DFT results

| formula | space group | system | theory | remark | result |
|---|---|---|---|---|---|
| β-Si3N4(0001) surface with 6.0 F atoms and 6.0 NH groups per nm² | - | etch step (*N)2(*NH)SiF + HF(g) + HF(g) → (*N)2SiF2···*NH2 + HF(g) (HF adding across the Si-N back bond (to *NH), with a second HF as the proton's relay), 1.50 nm² surface cell | rev-vdW-DF2//r2SCAN+rVV10 | r2SCAN+rVV10 missed its lab check on barriers; a lower path may exist | ΔE‡ relative to the adsorbed reactants 0.92 eV; energy of the transition state with respect to the infinitely separated reactants 0.27 eV; reverse activation energy relative to the adsorbed products 0.40 eV |
| amorphous In-Ga oxide (In:Ga = 1:1) | - | O atom (bonded to 3 In; to 3 In and 1 Ga without the defect; 3.36 Å from the defect) at an O vacancy (charge 0; the missing O was bonded to 1 In and 2 Ga; nearest metals Ga at 1.7 Å, Ga at 1.7 Å, In at 2.5 Å, In at 2.9 Å and Ga at 3.2 Å) | DFT (r2SCAN) | such values missed their lab check; a learned potential made the glass | ¹⁷O quadrupole coupling C_Q (eQV_zz/h) 5.30 MHz; η (EFG) 0.23 |
| zinc blende indium phosphide | - | platinum at an interstitial site | G0W0 from r2SCAN + r2SCAN+rVV10 relaxation energies | a lower state may be missing; spin-orbit coupling matters here, and is left out; less sure for a partly filled d or f shell; not converged with the cell's size; not checked against measurements | charge-state transition level (0/+) referenced to the VBM 0.43 eV |
| a parallel bilayer of MoSe2 in AbA BcB stacking | - | at -4% biaxial strain, sites lettered from the bottom, anions in capitals | r2SCAN+rVV10 | not checked against measurements | van der Waals gap (distance between facing atomic planes) 3.329 Å; electrostatic potential jump from the vacuum below to the vacuum above -34.6 mV; rigid-layer shear mode frequency 15.3 cm⁻¹; out-of-plane rigid-layer mode frequency 28.0 cm⁻¹; VB splitting at K (top two bands) 37 meV; ΔV (electrostatic potential averaged over atomic sites, top layer − bottom layer) -32.2 mV |
| wurtzite gallium nitride | - | nickel at an interstitial site, charge +2, spin 1, about C3v symmetry, nucleus: Ga with 4 N at 1.93 to 2.01 Å, 3.93 Å from the atom with the most spin, mean of 3 alike | hybrid DFT (HSE06) | - | ⁶⁹Ga nuclear quadrupole coupling eQV_zz/h 16.9 MHz; quadrupole asymmetry parameter 0.05; integrated spin magnetization in the atom's Voronoi volume 0.006 electrons; l = 0 projected spin population in the atom's PAW sphere 0.001 electrons; spin-up minus spin-down p occupation in the atom's PAW sphere 0.004 electrons; N_d↑ − N_d↓ in the atom's PAW sphere 0.001 electrons |
| reactant complex of the gas-phase reaction Hf(CH3O)3Cp + Si(OH)2(OSiH3)2 → Hf(OSi(OH)(OSiH3)2)(CH3O)3 + CpH | - | singlet; second reactant: a molecular model of a geminal silanol; surface modeled: silica | ωB97X-D3(BJ) | - | r_Hf–C (bond cleaved in the reaction) 2.51 Å; Mayer bond index of the Hf-C bond that the reaction cleaves 1.68; r_H–O (bond cleaved in the reaction) 0.98 Å; Mayer bond index of the H-O bond that the reaction cleaves 0.85; Hf–O distance (bond formed in the reaction) 2.38 Å; MBO of the Hf–O bond that forms in the reaction 0.35 |
| bare (110) face of molybdenum | - | Mo(CO)6 adsorbed on a full inhibitor layer of trimethylamine (bound by NMe3 → C3H8N* + ½ H2; 3.3 per nm²), 1.54 nm² supercell | optB88-vdW//r2SCAN+rVV10 | not checked against measurements; it binds more strongly between the inhibitors | adsorption energy of the intact molecule, negative when bound -0.67 eV |
| Rh | Fm-3m | Ag on Rh's site | PBEsol on r2SCAN geometries | not checked against measurements | E_sol(Ag) vs. bulk Ag 1.10 eV |